Computed values

Formula, Symmetry, System, Theory, Remark, Result
Ta3WB4, Cm, Cm order, SOGGA, -, calculated band gap 0.00 eV
AgMnZnAsTe4, I-4, -, r2SCAN, doubtful, electron effective mass 0.48 m_e